First-principles data

compound; space group; system; theory; remark; electron work function [eV]
Nb2AsP(010); Pc; 4.8 Å film; DFT-PBE; -; 4.6
ScSbSeTe2; R3m; 2D form, 3 layers; DFT (LDA); doubtful; 4.1
marcasite-type FeSe2; Pnnm; (010) surface, 8.7 Å film; DFT-PBEsol; doubtful; 4.9
tetragonal lanthanum dicarbide(110); I4/mmm; 5.5 Å film; DFT-PBEsol; -; 2.3